DFT results

At the BLYP level, Sc4AlInN6 (C2/m) shows an energy of mixing from Sc2InN3 and Sc2AlN3 in the P-3m1 structure of 28.16 meV/atom.